- MgHgSeS (#160): r²SCAN+rVV10 bulk modulus 55 GPa
- Ni3Pd11Sb2 (C2/m): DFT (r2SCAN) (remark: the magnetic order is undecided) largest atomic moment 0.86 μB, magnetisation 0.12 T, size of the spin polarisation at Fermi level 27 %, lead of parallel spins over the best other order 0.0 meV per magnetic atom
- Ba<sub>3</sub>MoOSe<sub>4</sub> (#12): DFT (r2SCAN) formation energy -2.01 eV per atom
- GaGe<sub>14</sub>Bi (#216): HSE06 with spin-orbit coupling band gap by HSE06 with spin-orbit coupling 0.00 eV, inversion energy by HSE06 (negative if inverted) -0.44 eV
- tantalum manganese nickel arsenide (TaMn<sub>7</sub>Ni<sub>8</sub>As<sub>8</sub>) (#216): DFT (r2SCAN) formation energy -0.42 eV per atom
- chromium nickel aluminum boride (Cr<sub>14</sub>Ni<sub>3</sub>Al<sub>4</sub>B<sub>14</sub>) (#65): hybrid DFT (HSE06) theoretical band gap 0.00 eV
- ZnGe(NH<sub>3</sub>)<sub>2</sub>(S<sub>4</sub>)S<sub>2</sub> (#24), start: r²SCAN: G₀W₀@r²SCAN least direct gap by G0W0 from r2SCAN 5.21 eV, excess of the least direct gap over the band gap by G0W0 from r2SCAN 0.11 eV
- cristobalite-type boron arsenate: DFT (r2SCAN) shear modulus 47 GPa, Young's modulus 111 GPa
- strontium magnesium oxide (SrMg<sub>2</sub>O<sub>3</sub>) (#59): DFT (r2SCAN) density 4.03 g/cm³, energy above competing phases 69 meV/atom, cohesive energy 5.19 eV/atom
- ZnGa<sub>2</sub>SiAs<sub>4</sub> (#121): hybrid DFT (HSE06) theoretical band gap 1.68 eV
- copper tantalum oxide (CuTaO<sub>3</sub>) (#167): r²SCAN+U volume 11.1 Å³ per atom
- tantalum iron iridium antimonide (TaFe<sub>3</sub>Ir<sub>4</sub>Sb<sub>4</sub>) (#215): DFT (r2SCAN) density 11.62 g/cm³, energy above competing phases 160 meV/atom, cohesive energy 5.30 eV/atom, states at Fermi level 0.29 per eV per atom
- Hg-Cd compound HgCd<sub>2</sub> (#139), (100)-oriented surface: DFT (r2SCAN) work function 4.02 eV
- platinum gold oxide (PtAu<sub>2</sub>O<sub>5</sub>) (#2): r²SCAN+rVV10 density 11.33 g/cm³, energy above competing phases 93 meV/atom, cohesive energy 3.77 eV/atom
- potassium hexafluorophosphate (#148): DFT (r2SCAN) shear modulus 11 GPa, Young's modulus 29 GPa
- manganese chromium telluride (Mn<sub>2</sub>CrTe<sub>3</sub>) (#72): DFT (r2SCAN) largest atomic moment 4.31 μB, magnetisation 0.00 T, lead of parallel spins over the best other order -97 meV per magnetic atom
- BiGeTe<sub>3</sub> (#162), start: HSE06: G₀W₀@HSE06 with spin-orbit coupling margin of the class by G0W0 0.24 eV, inversion energy by G0W0 (negative if inverted) 0.24 eV
- LiSr6Ca4Cr6O26 (P-3): DFT (r2SCAN) (remark: the magnetic order is undecided) largest atomic moment 0.64 μB, magnetisation 0.09 T, size of the spin polarisation at Fermi level 100 %, lead of parallel spins over the best other order 1 meV per magnetic atom
- barium yttrium nickel oxide (BaYNiO<sub>4</sub>) (#62): r²SCAN+U formation energy -2.66 eV per atom
- In3B4 (C2/m): DFT (r2SCAN) density 5.81 g/cm³, energy above competing phases 102 meV/atom, cohesive energy 4.46 eV/atom, states at Fermi level 0.22 per eV per atom
- strontium gallium silicide (SrGa<sub>2</sub>Si<sub>2</sub>) (#62), no spin: DFT (r2SCAN) formation energy -0.32 eV per atom
- Fe-Ga compound FeGa (#62), (100)-oriented surface: DFT (r2SCAN) work function 4.30 eV
- Na-Li-Tl-Bi compound NaLi<sub>3</sub>Tl<sub>2</sub>Bi<sub>2</sub> (#164): r²SCAN+rVV10 shear modulus 18 GPa, Young's modulus 45 GPa
- GaNbO3 (R32): the learned potential PET-MAD, at its own relaxed structure and not DFT's volume in a learned potential, at its own relaxed structure 10.64 Å³ per atom, formation energy in a learned potential, at its own relaxed structures -2.128 eV per atom, energy above rivals in a learned potential, at its own relaxed structures 253 meV per atom